Calculated properties

Within DFT (r2SCAN), Ca3Si2P4(010) [#14] (top layer Ca2P, then P) is found to have a perpendicular relaxation of the outermost phosphorus atoms away from the slab's central plane of 0.08 Å. Within r2SCAN+rVV10 with HSE06 band edges, the point defect Te_Cd in MgCd4Te5 [#160] (site 3a at 0 0 0.4) (remark: further charges may be stable) is found to have a (+1/+2) defect level above the top of the valence band of 0.13 eV, a (+1/+2) defect level below the bottom of the conduction band of 1.66 eV, a (0/+1) defect level above the top of the valence band of 0.44 eV, a (0/+1) defect level below the bottom of the conduction band of 1.35 eV, a (-2/0) defect level above the top of the valence band of 1.24 eV and a (-2/0) defect level below the bottom of the conduction band of 0.54 eV.